formula & symmetry & case & experiment & method & remark & result \\
\hline
monoclinic BaBi$_2$O$_4$ & C2/m & hole-type charge carriers & - & r²SCAN + spin-orbit coupling & - & Seebeck coefficient (1e+18 cm⁻³ doping, 300 K) 676 μV K⁻¹; Seebeck coefficient (1e+19 cm⁻³ doping, 300 K) 478 μV K⁻¹; Seebeck coefficient (1e+20 cm⁻³ doping, 300 K) 286 μV K⁻¹; Seebeck coefficient (1e+21 cm⁻³ doping, 300 K) 119 μV K⁻¹ \\
trigonal Bi$_2$Sn$_2$S$_5$ & P$\bar{3}$m1 & - & - & r²SCAN+rVV10 & without LO-TO splitting & top zone-centre optical mode 259 cm^-1 \\
cubic Sr$_4$Bi$_6$O$_{19}$ & I23 & - & - & DFT (r2SCAN) & - & powder SHG coefficient 0.26 pm/V; maximum SHG coefficient d for parallel pump and harmonic polarizations 0.36 pm/V; n 2.113; Miller's ratio 0.006 pm/V \\
monoclinic W(PO$_4$)F & C2/c & at 600 kelvin & - & r²SCAN+U & - & frequency at 50% cumulative lattice thermal conductivity for 100 nm grains 67 cm^-1; frequency at 90% cumulative lattice thermal conductivity for 100 nm grains 321 cm^-1 \\
tetragonal CaHI (calcium hydride iodide) & P4/nmm & at 300 kelvin & - & r²SCAN+rVV10 & - & lattice contribution to the thermal conductivity parallel to a 5.0 W/(m·K); lattice thermal conductivity along [010] 5.0 W/(m·K); LTC along the c-axis 0.77 W/(m·K) \\
monoclinic Ag$_3$BiTe$_4$ & C2/m & - & - & r²SCAN+rVV10 & - & ΔH$_f$ -0.09 eV per atom \\
orthorhombic SnB$_4$S$_7$ & Pmn2$_1$ & at 600 kelvin & - & DFT (r2SCAN) & - & median group velocity v$_g$ of the heat carriers in the most thermally resistive direction 2.2 km/s; median phonon lifetime (heat-carrying modes, minimum-κ direction) 4.1 ps \\
trirutile nickel tantalate & - & - & - & r²SCAN+U & - & combined compliance S11 + S12 (0 K) 3.05 1/TPa; s$_{13}$(0 K) -1.14 1/TPa; s$_{33}$(0 K) 3.35 1/TPa \\
SrAl2Se4 & Cccm & at 300 K & - & r²SCAN+rVV10 & - & median speed of the phonons responsible for heat conduction along the easiest heat-flow direction 1.6 km/s; τ$_{median}$ of heat carriers along the axis of largest κ 9.1 ps \\
orthorhombic InAl$_4$S$_7$ & Pmn2$_1$ & at 300 kelvin & - & DFT (r2SCAN) & - & lattice contribution to the thermal conductivity parallel to a 2.3 W/(m·K); lattice thermal conductivity along [010] 3.2 W/(m·K); LTC along the c-axis 4.1 W/(m·K) \\
monoclinic MnGa$_2$MoO$_6$ & C2/c & - & - & r²SCAN+U & - & one-dimensional r.m.s. amplitude of vibration of manganese atoms at 0 K 0.044 Å; one-dimensional r.m.s. amplitude of vibration of gallium atoms at 0 K 0.037 Å; one-dimensional r.m.s. amplitude of vibration of molybdenum atoms at 0 K 0.032 Å; one-dimensional r.m.s. amplitude of vibration of oxygen atoms at 0 K 0.055 Å \\
RbVF3 & Pm-3m & - & - & hybrid DFT (HSE06) & - & clamped-ion dielectric permittivity ε(∞) 2.35; n 1.53; Δn 0.000; normal-incidence reflectance below the band gap 0.044; electronic polarizability volume 5.43 Å³ per formula unit \\
rhombohedral TlClO$_3$ (thallous chlorate) & R3m & electrons as charge carriers & - & r²SCAN + spin-orbit coupling & - & Seebeck coefficient (1e+18 cm⁻³ doping, 900 K) -782 μV K⁻¹; Seebeck coefficient (1e+19 cm⁻³ doping, 900 K) -584 μV K⁻¹; Seebeck coefficient (1e+20 cm⁻³ doping, 900 K) -386 μV K⁻¹; Seebeck coefficient (1e+21 cm⁻³ doping, 900 K) -195 μV K⁻¹ \\
monoclinic Rb$_2$Te$_5$ & C2/m & - & - & r²SCAN + spin-orbit coupling & The undoped crystal's own electrons and holes change the coefficient by 10 μV/K or more up to 10¹⁸ per cm³ at 600 K and up to 10¹⁹ at 900 K, and the second set's often at heavier doping and lower temperature too. Those values, of which some even have their sign reversed, hang on the gap, and on giving electrons and holes the same relaxation time. r2SCAN usually makes a gap too narrow. HSE06 gives these bands a gap of 0.76 eV & intrinsic electron or hole concentration at 300 K 2.6e+15 per cm³; intrinsic electron or hole concentration at 600 K 6.7e+17 per cm³; intrinsic electron or hole concentration at 900 K 6.5e+18 per cm³ \\
antifluorite dimagnesium stannide & Fm$\bar{3}$m & - & linear thermal expansion coefficient 15 10⁻⁶/K (293 K), Grüneisen parameter 1.27 (high-temperature value, thermal expansion) & DFT (r2SCAN) & - & average linear thermal expansion coefficient at 300 K 15.6 ppm/°C; mean CLTE, 300 K to 1000 K 16.4 ppm/°C; direction-averaged linear thermal expansivity at 300 K from a full quasi-harmonic calculation 16.8 ppm/°C; electronic component α$_e$ of the coefficient of thermal expansion 0.1 ppm/°C; mode-averaged Grüneisen parameter ⟨γ⟩ at T = 300 K 1.39; (∂P/∂T)_V at 300 K 2.1 MPa/K \\
YAgSe2 & P-421m & - & - & DFT (r2SCAN) & signs depend on the cell's orientation & piezoelectric coefficient d$_{14}$ 0.8 pC/N; piezoelectric coefficient d$_{36}$ -10.6 pC/N \\